Compound; Space group; Case; Functional; Result; lab value
OsSi22O44(PO4); #5; -; DFT-HSE06; calculated band gap 3.42 eV; -
Zr2S; #62; (410) slab; r²SCAN+rVV10; work function 3.49 eV; -
Ti5Ge2Ta2N10; #164; -; DFT-r2SCAN; formation energy -1.35 eV/atom; -
CaNi35Zn44; #2; -; DFT-r2SCAN; volume 12.2 Å³/atom; -
NiCr2Si2O8; #14; element: Li; r²SCAN+U; capacity on filling it with Li 76 mAh/g; -
Zr2N2Se; #194; -; DFT-HSE06; "calculated least direct gap 2.48 eV; calculated band gap with spin-orbit coupling 1.11 eV; density 6.35 g/cm³; energy above competing phases -154 meV/atom"; -
SrPd3O6; #65; -; DFT-HSE06; calculated least direct gap 1.08 eV; -
Cs4Na3CaSbTe3; #129; (001) slab; r²SCAN+rVV10; "semilocal electron affinity 0.53 eV; semilocal ionisation energy 2.67 eV"; -
ErBeAl; #186; -; DFT-r2SCAN; bulk modulus 82 GPa; -
Ni8In3GaTaTe8; P63/mmc; (10-11) surface, no spin; r²SCAN+rVV10; surface energy 0.94 J/m2; -
BiAs3O6; #19; -; DFT-HSE06; calculated band gap 3.44 eV; -
NaCu2Ga3; #129; -; r²SCAN+rVV10; "shear modulus 15 GPa; Young's modulus 38 GPa"; -
Li16Zn8Al16Se39; #1; -; r²SCAN+rVV10; formation energy -1.12 eV/atom; -
Gd4Cr4SiO20; #12; -; DFT-r2SCAN; "shear modulus 34 GPa; Young's modulus 91 GPa"; -
AgZn2AlTe4; #111; -; r²SCAN+rVV10; bulk modulus 52 GPa; -
LiScHf4Zr15O39; #1; neutral Zr-site vacancy (VZr), Zr-rich; DFT-r2SCAN; formation energy 0.86 eV; -
NaZrPd6; #139; -; DFT-r2SCAN; net magnetic moment 0.00 μB/atom; -
ZnV2O4(OH)2; Pnma; -; DFT-r2SCAN; "shear modulus 51 GPa; Young's modulus 131 GPa"; -
AlGeTe; #166; -; DFT-HSE06; calculated band gap 1.16 eV; -
InO(NO3); #54; -; rev-vdW-DF2; "density 4.07 g/cm³; energy above competing phases 14 meV/atom"; -
SmMgSi; #139; -; DFT-r2SCAN; volume 22.8 Å³/atom; -
chalcopyrite In0.5Ga0.5As; -; neutral In-site vacancy (VIn), In-rich; DFT-r2SCAN; formation energy 3.70 eV; -
NaCaSiTe3; C2/m; -; derived from HSE06, and from the study of doping limits (r²SCAN, against HSE06's band edges); span between the two doping limits 0.58 eV; -
CsY2Te3; #164; -; r²SCAN+rVV10; volume 35.1 Å³/atom; -
β-nickel monoaluminide; -; -; DFT-r2SCAN; "density 6.08 g/cm³; energy above competing phases -56 meV/atom; cohesive energy 4.79 eV/atom; states at Fermi level 0.40 per eV per atom"; density = 5.86 g/cm³
Sc2Te3; C2/c; -; DFT-r2SCAN; "density 5.18 g/cm³; energy above competing phases 40 meV/atom; cohesive energy 4.38 eV/atom"; "Sc2Te3 (hexagonal): density = 5.29 g/cm³ (298 K); Sc2Te3 (phase not stated): cohesive energy = 4.38 eV per atom (heats of formation)"
YPaO4; Fd-3m; -; SCAN; net magnetic moment 0.00 μB/atom; -
PdPtGaAl; #4; (100) slab; DFT-r2SCAN; work function 4.56 eV; -
FeCo3B2; #42; -; DFT-r2SCAN; net magnetic moment 1.09 μB/atom; -
GdTa3O9; #11; -; DFT-HSE06; calculated band gap 4.88 eV; -
chalcopyrite silver thiogallate; -; -; PBE0; formation energy -0.65 eV/atom; formation enthalpy = -302.8 kJ/mol (298 K, EMF)
Zr7VFeNi7As8; #6; -; DFT-PBEsol; volume 14.7 Å³/atom; -